First-principles data

When CoPV(001) [Pnma, #62] (top layer V, then P) is calculated with r2SCAN meta-GGA, the γ_surf is 2.59 J m-2.
When ordered CuAlSe0.5S1.5(110) [C2, #5] (top layer Se, then Al, from the bulk band edges) is calculated with r2SCAN meta-GGA, the E_vac − E_VBM is 5.58 eV.
We ran r2SCAN meta-GGA on a neutral Ba vacancy in Ba4Ir3O10 [P2_1/c, #14] (Wyckoff position 4e at (0.08, 0.14, 0.54), Ba-rich limit) and found that its unrelaxed formation energy E_f is 7.02 eV and its change in total magnetic moment is 1.9 Bohr magnetons.
When a Li-on-Zn substitution in La2O6PdZn [P2_1/c, #14] (chemical potentials set by the host's decomposition products) is calculated with r2SCAN with HSE06 band edges (remark: further charges may be stable), the energy of defect formation with the Fermi level at the gap centre is 0.15 eV.
We ran r2SCAN+rVV10 with HSE06 band edges on a Se-on-Ge antisite in ordered GeSe0.25S0.75 [P-1, #2] (on the 2i (0.24, 0.86, 0.37) site) (remark: further charges may be stable) and found that its (0/2-) thermodynamic transition level above the valence band edge is 0.78 eV and its (0/2-) thermodynamic transition level below the conduction band edge is 0.85 eV.
When a Cd vacancy in ordered Mg0.25Hg0.5Cd0.25Te [I-42m, #121] is calculated with HSE06 hybrid DFT (remark: further charges may be stable), the (2+/0) thermodynamic transition level above the valence band edge is 0.19 eV, the (2+/0) thermodynamic transition level below the conduction band edge is 0.92 eV, the (0/2-) thermodynamic transition level above the valence band edge is 0.57 eV and the (0/2-) thermodynamic transition level below the conduction band edge is 0.55 eV.
When Al2LaZn2(001) [I4/mmm, #139] (top layer Zn, then 2 Al) is calculated with r2SCAN meta-GGA, the work function Φ is 4.10 eV.
We ran HSE06 hybrid DFT on a Pr-on-Ba substitution in BaN10Si7 [Pc, #7] (remark: 4f levels left out) and found that its (+/0) thermodynamic transition level above the valence band edge is 3.82 eV, its (+/0) thermodynamic transition level below the conduction band edge is 1.45 eV, its (0/-) thermodynamic transition level above the valence band edge is 4.43 eV, its (0/-) thermodynamic transition level below the conduction band edge is 0.85 eV, its (-/2-) thermodynamic transition level above the valence band edge is 4.69 eV and its (-/2-) thermodynamic transition level below the conduction band edge is 0.58 eV.
We ran r2SCAN meta-GGA on monoclinic yttrium oxide [C2/m, #12] and found that its E_above_hull is 34 meV per atom, its cohesive energy (E_coh) is 7.19 eV per atom and its crystal density is 5.45 g/cm³. Measurements on Y2O3 (C2/m) find a density of 5.43 g/cm³ (monoclinic). Measurements on Y2O3 (Ia-3) find a cohesive energy of 7.257 eV per atom (heats of formation).
We ran r2SCAN with HSE06 band edges on a N-on-O substitution in FO4PZr [C2/c, #15] (8f site at (0.16, 0.01, 0.41)) and found that its 0–0 transition energy for electron capture starting from charge state 0 is 3.34 eV, its lattice relaxation energy for electron capture by the 0 charge state is 1.57 eV, its mean energy of the phonons coupled to electron capture by a center of charge 0 is 78 meV, its Huang–Rhys factor (lower bound) for electron capture in the 0 charge state is 20.0, its classical NMP barrier (e⁻ capture, initial charge state 0) is 0.50 eV and its Eem (radiative e⁻ capture, initial charge 0) is 1.77 eV.
We ran r2SCAN+U on a (010)-oriented surface of FeP3O9 (iron(III) metaphosphate) [Cc, #9] (top layer FeO, then O) and found that its occupied surface-state energy relative to the VBM is 1.30 eV, its offset of the empty surface band minimum below the bulk CBM is 0.85 eV and its tensile surface stress τ averaged over in-plane directions is 0.2 N/m.
We ran r2SCAN meta-GGA on the (001) surface of Eu5Sn3H [I4/mcm] (ending in EuSn2 over 2 Eu) and found that its work function Φ is 3.55 eV.
When a Te vacancy in ordered Mg0.5Cd0.5Te [I-42d, #122] is calculated with DD-RSH-CAM (remark: further charges may be stable), the (2+/0) thermodynamic transition level above the valence band edge is 1.55 eV, the (2+/0) thermodynamic transition level below the conduction band edge is 1.44 eV, the (0/2-) thermodynamic transition level above the valence band edge is 2.56 eV and the (0/2-) thermodynamic transition level below the conduction band edge is 0.43 eV.
When a P-on-Si substitution in SiSe2 (silicon diselenide) [P2_1/c, #14] (Wyckoff 4e, x = 0.36, y = 0.2, z = 0.36) is calculated with r2SCAN+rVV10 with HSE06 band edges, the no. of unpaired e⁻ (charge +1) is 0.00, the no. of unpaired e⁻ (charge 0) is 1 and the no. of unpaired e⁻ (charge -1) is 0.00.
We ran r2SCAN+rVV10 on NaPrTe2(210) [Fd-3m, #227] (top layer Pr0.5Te0.5 (out of NaPrTe2), then NaPr0.5Te1.5 (out of NaPrTe2) and NaPrTe2, from the bulk band edges) (remark: 4f levels left out) and found that its E_vac − E_VBM is 4.36 eV.
We ran r2SCAN with HSE06 band edges on a Sr-on-Si substitution in alpha-silicon nitride (Wyckoff position 6c at (0.08, 0.51, 0)) and found that its free-to-bound emission linewidth at 300 K (electron capture in charge state -1) is 0.68 eV.
We ran r2SCAN with HSE06 band edges on a Zn-on-Ba antisite in Ba2N2Zn [I4/mmm, #139] (at the chemical potential limit most favorable to the defect) and found that its energy of defect formation with the Fermi level at the gap centre is 2.27 eV.
We ran r2SCAN meta-GGA on D023-Ga3Zr(101) (top layer Ga, then Ga and Zr) and found that its work function Φ is 4.15 eV.
We ran r2SCAN meta-GGA on BaCu2Si(10-14) [R-3m, #166] (top layer Cu, then BaSi) and found that its outward displacement of the outermost Cu atoms relative to the slab centre is -0.30 Å.
We ran r2SCAN with HSE06 band edges on a F vacancy in F2NaO2V [P2_1, #4] (2a site at (0.36, 0.5, 0.24)) (remark: further charges may be stable) and found that its zero-phonon line energy E_ZPL for capture of a hole by the defect with charge 0 is 2.51 eV, its Franck–Condon relaxation energy on hole trapping by the 0 charge state is 0.83 eV, its mean phonon energy Eph for capture of a hole by the 0 charge state is 86 meV, its crossing-point barrier for nonradiative multiphonon hole capture by the center in charge state 0 is 0.84 eV, its emission peak energy for radiative hole capture in charge state 0 is 1.67 eV and its PL FWHM (300 K, hole capture, initial charge 0) is 0.65 eV.
We ran r2SCAN meta-GGA on Ag2GeSiSr(101) [I4mm, #107] (top layer Ag, then Ge and, on the other side, top layer Sr, then Ag and Si) and found that its γ_avg is 1.01 J m-2 and its mean direction-averaged surface stress (tensile positive) is 0.4 N/m.
We ran HSE06 hybrid DFT on a Co-on-Mo substitution in Y2Mo3O12 (yttrium molybdate) [P-42_1m, #113] (Wyckoff 4e, x = 0.21, y = 0.71, z = 0.64) and found that its (2-/3-) thermodynamic transition level above the valence band edge is 4.32 eV and its (2-/3-) thermodynamic transition level below the conduction band edge is 0.70 eV.
We ran HSE06 hybrid DFT on a F-on-O substitution in BaO9TeW2 [P2_1, #4] (2a site at (0.01, 0.14, 0.7)) and found that its (+/0) thermodynamic transition level above the valence band edge is 3.89 eV, its (+/0) thermodynamic transition level below the conduction band edge is 0.72 eV, its (0/-) thermodynamic transition level above the valence band edge is 3.94 eV and its (0/-) thermodynamic transition level below the conduction band edge is 0.67 eV.
We ran r2SCAN meta-GGA on GeNi2Zn3(110) [Fd-3m, #227] (top layer a half layer of NiZn2, then Ni2Zn2Ge) and found that its work function Φ is 4.41 eV.
We ran r2SCAN meta-GGA on Na on Zn's site next to a vacancy of Zn in zinc-blende ZnS [F-43m] (remark: the host may rearrange around Na_Zn–v_Zn(0); Na_Zn–v_Zn can rearrange into a lower defect) and found that its (0/-) thermodynamic transition level above the valence band edge is 0.24 eV.
When Cl2O7Sm2Ta2(100) [C2/m, #12] (top layer Cl (out of OCl), then Sm, O (out of OCl) and O) is calculated with r2SCAN meta-GGA (remark: 4f levels left out), the calculated surface band gap is 3.72 eV.
We ran HSE06 hybrid DFT on ordered Mg0.25Hg0.5Cd0.25Se(110) [I-42m, #121] (top layer Hg2Se2, then MgCdSe2, from the bulk band edges) and found that its conduction band minimum below the vacuum level is 5.21 eV.
When α-aluminum fluoride [R-3c, #167] is calculated with r2SCAN with HSE06 band edges (remark: only lower bounds), the p-type doping limit above the VBM is 0.07 eV.
When Zr3Al2O [P4132] is calculated with r2SCAN meta-GGA, the dNN(Zr–O) is 2.30 Å and the smallest aluminum–aluminum separation d_min is 2.72 Å.
We ran r2SCAN meta-GGA on NbNi3(001) [Pmmn, #59] (top layer 2 Ni, then Ni) and found that its work function Φ is 4.84 eV.
When a Ga-on-Ge substitution in antifluorite magnesium germanide is calculated with DD-RSH-CAM, the (0/-) thermodynamic transition level above the valence band edge is 0.02 eV and the (0/-) thermodynamic transition level below the conduction band edge is 0.46 eV.
We ran r2SCAN with HSE06 band edges on an Y-on-Ba substitution in PbCl2-type barium fluoride and found that its no. of unpaired e⁻ (charge +1) is 0.00, its no. of unpaired e⁻ (charge 0) is 1 and its no. of unpaired e⁻ (charge -1) is 0.00.